| compound | symmetry | functional | remark | E_form [eV atom⁻¹] |
|---|---|---|---|---|
| Mg4La2PtAg | Amm2 | LDA | - | -0.46 |
| Na2BaIrO4 | I-4m2 | r²SCAN | - | -1.77 |
| MgHfPtZn | P-42m | r²SCAN+SOC | doubtful: it includes the strain energy of another functional's geometry | -0.64 |
| PtCo2Cu2Al5 | C2/m | TM | doubtful: it includes the strain energy of another functional's geometry | -0.43 |